Calculations on a Tl-for-Cd substitution (Tl(Cd)) (site 3 of 5) in Cd5ZnS5Te (P3m1) (1 in every 20 substituted) with SCAN0 (remark: doubtful) yield a total spin moment ms of the cell of 0.500 μ_B and a largest single-site spin moment (m_max) of 0.133 μ_B.

Calculations on a neutral Ga-on-As antisite (site 7 of 8) in GaAl3As4 (P3m1) (64-atom cell) with MS1 (remark: doubtful) yield a total spin moment ms of the cell of 0.174 μ_B and a largest single-site spin moment (m_max) of 0.032 μ_B.